r²SCAN predicts that Y2Ni4GeP3 (P4mm) has a C_abs/V of a small sphere in water (400–700 nm) of 17 μm²/μm³ and a C_abs/V of a small sphere in water (700–1350 nm) of 6.7 μm²/μm³.
r²SCAN predicts that FrV2SbO8 (P-3) has an average QTAIM charge of Fr of 0.94 e, an average QTAIM charge of V of 2.29 e, an average QTAIM charge of Sb of 3.20 e and an average QTAIM charge of O of -1.09 e.